Simulation summary

At the PBEsol on HSE06 geometries level, an interstitial hydrogen atom (H_i) in 3C-silicon carbide (3C polytype, charge 0, spin 1/2, about Cs symmetry, nucleus: C with 4 Si at 1.88 to 1.89 Å, 3.56 Å from the atom with the most spin, mean of 3 alike) (remark: this charge is never the stable one; the cell is far too small for this state) shows a ¹³C Fermi contact term a of 22.8 MHz, a dipolar part of the ¹³C hyperfine interaction, (A∥ − A_iso)/2 of 0.06 MHz and an integrated spin magnetization in the atom's Voronoi volume of 0.004 electrons.